Calculations on Au_Pd (site 2 of 3) in YSc4Pd5 (P4/mmm) (substituted fraction x = 1/20) with r2SCAN+SOC yield an average DOS within approximately ±0.4 eV of the Fermi level of 0.613 states/eV per atom.

Calculations on CaTaNbRu3 (I4/mmm) with mBEEF yield an average DOS within approximately ±0.4 eV of the Fermi level of 0.559 states/eV per atom and a formation energy referenced to the P4/mmm phases of CaNb2Ru3 and CaTa2Ru3 of 0.016 meV/atom.

With r2SCAN+SOC, we obtain for La3Cu4P4 (Immm) an average DOS within approximately ±0.4 eV of the Fermi level of 0.367 states/eV per atom.

With r²SCAN, we obtain for Mg substituting for Zn in Ru2ZnAl3 (P4/mmm) (1 in 4) an average DOS within approximately ±0.4 eV of the Fermi level of 0.302 states/eV per atom.

With MGGAC, we obtain for Y3AlN (Pm-3m) an average DOS within approximately ±0.4 eV of the Fermi level of 0.381 states/eV per atom.

With HSE, we obtain for Ir_Ru in KRuO3 (R-3m) (substituted fraction x = 1/8) an average DOS within approximately ±0.4 eV of the Fermi level of 0.260 states/eV per atom.

Calculations on Mg7TiH16 (Fm-3m) with r²SCAN yield an average DOS within approximately ±0.4 eV of the Fermi level of 0.051 states/eV per atom and a largest single-site spin moment (m_max) of 0.939 μB.

With mBEEF, we obtain for Sc_Mo⁰ (next to 6 Mo and 2 Sc) in ScMo5 (Cmmm) (36-atom supercell) an average DOS within approximately ±0.4 eV of the Fermi level of 0.691 states/eV per atom.

With vdW-DF-cx, we obtain for TaW3SSe7 (Cm) (remark: doubtful: the cell's symmetry or starting geometry may have kept it from a lower structure) an average DOS within approximately ±0.4 eV of the Fermi level of 0.279 states/eV per atom.

With SCAN, we obtain for Ni2AgCuAl6 (P3m1) an average DOS within approximately ±0.4 eV of the Fermi level of 0.202 states/eV per atom.

Calculations on a neutral O interstitial in LiPdH (P4/mmm) (48-atom cell) with DFT-LDA yield an average DOS within approximately ±0.4 eV of the Fermi level of 0.144 states/eV per atom.

With GGA-PBEsol, we obtain for ScAgGa (P-6m2) an average DOS within approximately ±0.4 eV of the Fermi level of 0.614 states/eV per atom.

With r2SCAN+SOC, we obtain for NbRu2Ni (P4/mmm) an average DOS within approximately ±0.4 eV of the Fermi level of 0.780 states/eV per atom.

Calculations on Si_Ge⁰ (next to 4 Ge, 5 Pd and 1 Zr) in ZrPd3Ge3Si (Pm) (32-atom supercell) with r²SCAN yield an average DOS within approximately ±0.4 eV of the Fermi level of 0.453 states/eV per atom.

Calculations on V10Mn (C2/m) with HISS yield an average DOS within approximately ±0.4 eV of the Fermi level of 1.044 states/eV per atom.

Calculations on As_Ti in L12 TiRh3 (substituted fraction x = 1/8) with HSE yield an average DOS within approximately ±0.4 eV of the Fermi level of 0.547 states/eV per atom.

With HISS, we obtain for Hf substituting for Sr in Sr2MgAg3Bi4 (C222) (1 in 6) an average DOS within approximately ±0.4 eV of the Fermi level of 0.139 states/eV per atom.

With GGA-PBEsol, we obtain for La_Ni⁰ (6-fold site) in LaZrNi8B2 (P6/mmm) (36-atom supercell) an average DOS within approximately ±0.4 eV of the Fermi level of 0.565 states/eV per atom.

Calculations on V2Ir9Ni (P4/mmm) with HSE yield an average DOS within approximately ±0.4 eV of the Fermi level of 0.574 states/eV per atom.

With HSE, we obtain for Cd_Ta in Ta3Sn (Pm-3n) (substituted fraction x = 1/24) an average DOS within approximately ±0.4 eV of the Fermi level of 0.592 states/eV per atom.

Calculations on F_N in HfZr2N (R-3m) (substituted fraction x = 1/7) with HSE yield an average DOS within approximately ±0.4 eV of the Fermi level of 0.677 states/eV per atom.

With SG4, we obtain for Nb3Co4Ge4 (Immm) an average DOS within approximately ±0.4 eV of the Fermi level of 0.704 states/eV per atom.

With r²SCAN, we obtain for Ca3Hf2ZrAs6 (C2/m) an average DOS within approximately ±0.4 eV of the Fermi level of 0.124 states/eV per atom.

With HSE06+D3(BJ), we obtain for PtTaNbS4Se2 (Cm) an average DOS within approximately ±0.4 eV of the Fermi level of 0.115 states/eV per atom and a formation energy referenced to the C2/m phases of PtNb2S4Se2 and PtTa2S4Se2 of -0.054 meV/atom.

Calculations on WTiC2 (P31m) with DFT-LDA yield an average DOS within approximately ±0.4 eV of the Fermi level of 0.473 states/eV per atom.

Calculations on V_Fe⁰ in FeAl2 (Fd-3m) (24-atom supercell) with HSE yield an average DOS within approximately ±0.4 eV of the Fermi level of 0.296 states/eV per atom, a degree of spin polarisation around EF of -14.41 %, a net spin magnetization integrated over the cell of 10.49 μB and a largest single-site spin moment (m_max) of 2.570 μB.

Calculations on S_Se in ZrGaSe (P4/nmm) (substituted fraction x = 1/8) with DFT-LDA yield an average DOS within approximately ±0.4 eV of the Fermi level of 0.509 states/eV per atom.

With r²SCAN, we obtain for Ga_Al (site 4 of 5) in La2AgAl7 (P4mm) (substituted fraction x = 1/28) an average DOS within approximately ±0.4 eV of the Fermi level of 0.343 states/eV per atom.

Calculations on Ti_Zr (14-fold site) in Zr5Al2Sn (Fmmm) (substituted fraction x = 1/20) with r²SCAN yield an average DOS within approximately ±0.4 eV of the Fermi level of 1.114 states/eV per atom.

With HSE12, we obtain for a neutral Ag vacancy (site 1 of 3) in Ag6Zn6Sn (C2/m) (26-atom cell) an average DOS within approximately ±0.4 eV of the Fermi level of 0.229 states/eV per atom.

With r²SCAN, we obtain for Mn4Al13Si4 (I-4m2) an average DOS within approximately ±0.4 eV of the Fermi level of 0.392 states/eV per atom and a degree of spin polarisation around EF of 10.49 %.

Calculations on V_S⁰ in Hf4AuC2S (P-6m2) (32-atom supercell) with GGA-PBEsol yield an average DOS within approximately ±0.4 eV of the Fermi level of 0.460 states/eV per atom.